Calculated properties

## intermediate minimum on the potential energy surface for the gas-phase ligand exchange RhCl(PF3)2 + Al(C2H5)3 → Rh(C2H5)(PF3)2 + Al(C2H5)2Cl, singlet state, after bond formation but before bond cleavage
ωB97X-D3(BJ) results
Rh–Cl distance (bond broken in the reaction): 2.41 Å
MBO(Rh–Cl) for the bond broken during the reaction: 0.55
Al–C distance (bond broken in the reaction): 2.31 Å
MBO(Al–C) for the bond broken during the reaction: 0.34
distance between the Rh and C atoms that become bonded in the reaction: 2.19 Å
Mayer bond order of the Rh–C bond formed in the reaction: 0.62